When monoclinic ordered Ga0.5Al0.5Sb (Cm) (under uniaxial strain of +1.6% in the [001] direction) is calculated with LDA, the a is 15.92 angstrom, the cell parameter along the b axis is 4.288 angstrom, the cell length c is 10.43 angstrom, the theoretical density is 4.962 g/cc, the average nearest-neighbor distance is 2.635 angstrom and the shortest Ga–X distance (X in the first shell) is 2.621 angstrom.
When Cs2CdS2O6 (R-3m) (at 3 GPa) is calculated with PBEsol, the volume per atom is 16.2 Å³/atom.